DFT results

the Mg3Y2Co2 (100) surface in Cmmm (3.7 Å film) was studied in HSE06, where its work function equals 3.20 eV.

Within vdW-DF-cx, TaIr in Pmma is found to have a density of states within about 0.4 eV of the Fermi level of 0.776 states/eV per atom.

the AgBi2O3F (010) surface in P21/m (5.3 Å film) was studied in HSE06, where its surface energy equals 0.36 J/m².

Within r2SCAN+SOC, the Hf4CuP (101) surface in P4/mcc (8.1 Å film) (remark: doubtful: it includes the strain energy of another functional's geometry) is found to have a surface energy of 1.96 J/m².

Within SevenNet-0 (machine-learned potential), the NaBGeO4 (100) surface in I-4 (4.8 Å film) is found to have a surface energy of 0.45 J/m².

Within mBEEF, RbTlIn2I2Cl2 in P2/m (remark: doubtful) is found to have a mean electron mass of 0.53 electron masses.

the Cs2SrZn2Se4 (010) surface in C2/m (6.3 Å film) was studied in HSE06, where its electron affinity equals 2.52 eV.

Within r²SCAN, the Au3Ag2In2 (100) surface in C2/m (11.8 Å film) is found to have a work function of 4.37 eV.

the CsKS (100) surface in P4/nmm (15.1 Å film) was studied in HSEsol, where its calculated band gap equals 2.52 eV.

A 2D slab of AcPtI was studied in r2SCAN+rVV10, where its ionization potential equals 4.98 eV.

Within MACE-MPA-0 (machine-learned potential), Au7Zn2Ga2 in Imm2 is found to have an energy of formation of -0.14 eV per atom.

Within PET-MAD-S 1.6 (machine-learned potential), LaZrCu in Cmcm is found to have a volume of 23.2 Å³ per atom.

Within PBEsol, CrMo3B4 in Cm is found to have a volume of 9.7 Å³ per atom.

Within HSE06, Cu2Si in P-62m (remark: doubtful: it includes the strain energy of another functional's geometry) is found to have an energy of formation of 0.02 eV per atom.

Within r²SCAN, the (010) surface of La2RhGa in P21/m (3.9 Å film) is found to have a surface energy of 0.91 J/m².

Within r²SCAN, Sr2RhGa in R3m is found to have an energy of formation of -0.53 eV per atom.

The (100) surface of BaNiAuP in P4/nmm (3.9 Å film) was studied in HISS (remark: doubtful: it includes the strain energy of another functional's geometry), where its surface energy equals 0.67 J/m².

Within rVV10, a neutral F monovacancy (V(F)) (site 1 of 2) in InRhF6 in C2/m (32-atom cell) is found to have a net spin moment of the cell of 1 μB and a largest spin moment on one atom of 0.608 μB.

A neutral Zn monovacancy (V(Zn)) in Hg2ZnO3 in Cmc21 (36-atom cell) was studied in HSE06 (remark: doubtful), where its net spin moment of the cell equals 2 μB.

Within HSE06, CuPAs2 in I-42d (remark: doubtful) is found to have a calculated band gap of 0.63 eV.

Within r2SCAN+rVV10, W4S6TeSe in Pm (remark: doubtful: it includes the strain energy of another functional's geometry) is found to have an energy of formation of -0.78 eV per atom.

FeIr2 in P21/m was studied in HSE06, where its density of states within about 0.4 eV of the Fermi level equals 0.586 states/eV per atom and its largest spin moment on one atom equals 3.456 μB.

Within PBEsol, a Eu substitutional on Gd (Eu(Gd)) in pyrochlore Gd2Ti2O7 (1 in 8) is found to have a calculated widest gap near the Fermi level of 2.080 eV and a calculated gap between filled and empty levels of 0.138 eV. In the lab, undoped Gd2Ti2O7 (cubic pyrochlore, Fd-3m) shows a band gap of 3.5 eV.

Within PET-OMat-S (machine-learned potential), the Ni2Cu13 (010) surface in P-1 (10.7 Å film) is found to have a surface energy of 1.78 J/m².